Computed values

Calculations on C2N2Se3 (Pnma) with PBEsol+D3(BJ) (remark: doubtful: it includes the strain energy of another functional's geometry) yield an E_f of 0.55 eV/atom.

Calculations on Cu9AuSn2 (P4/mmm) with HISS yield a DOS within ~0.4 eV of E_F of 0.211 states/eV per atom.

Calculations on Ta5Ag3 (C2/m) with WC yield an E_f of 0.38 eV/atom.

With GGA-PBEsol, we obtain for ZrNb6C2N5 (Imm2) a volume per atom of 10.9 Å^3/atom.

With rVV10, we obtain for C10H8Cl2F2N2Pt (P-1) (at 1 GPa) (remark: without LO-TO splitting) a top zone-centre optical mode of 3167 cm-1.

With HSE, we obtain for Sr2ZrTiN4 (P4mm) a theoretical minimum vertical band gap of 2.039 eV and a hole effective mass (harmonic mean over directions) of 0.576 m_0.

With r²SCAN, we obtain for Au5Ag4Sb (P3m1) (at 16 GPa) a theoretical band gap E_g of 0.00 eV.

Calculations on Cs4Sn2Cl4IBr3 (Amm2) with rSCAN (remark: doubtful: the k-mesh, or the interpolation on it, may be too coarse) yield an energy at which optical absorption first reaches 10 per micrometre of 2.084 eV, a 589 nm reflectivity of 18.84 %, an index of refraction at 589 nm of 2.404 and an extinction coefficient at 589 nm of 0.511.

With evGW0@r2SCAN, we obtain for KLiWO4 (I-4) a theoretical band gap E_g of 7.67 eV.

With r2SCAN+rVV10, we obtain for PbMg4S3Se2 (Imm2) an E_f of -1.33 eV/atom.

Calculations on γ-MoC (P-6m2) (-0.75% biaxial strain in the (0001) plane) with HSE yield a theoretical band gap E_g of 0.00 eV. As measured, unstrained MoC (phase not stated) has a band gap of 0 eV (a metal, no gap).

Calculations on ZnAl2SnN4 (Pm) with LAK yield a theoretical minimum vertical band gap of 1.551 eV.